unsupported 6-cation-layer ZrO<sub>2</sub> (001) slab cleaved from the monoclinic P21/c phase, 2×1, bare, 2 La for Zr and 1 O vacancy per cell (54 Å²), dopants in the cation layer just beneath the outermost one by r2SCAN+rVV10 (remark: not checked against measurements; includes a lasting rearrangement of the host) => mean effective coordination number of La 6.4, mean bond length of La 2.425 Å, mean Bader charge of La 2.18 e, shortest distance from La to La 4.72 Å, shortest distance from La to O vacancy 1.98 Å, mean change in the bond vectors far from the dopants 0.02 Å